DFT results

With DFT-LDA, we obtain for MgAg2GeS4 (I-42m) a calculated lowest direct band-gap energy E_dir of 0.726 eV.

Calculations on Cu2AlBS4 (I-4) (+1.6% biaxial strain in the (001) plane) with SCAN yield a calculated lowest direct band-gap energy E_dir of 2.080 eV.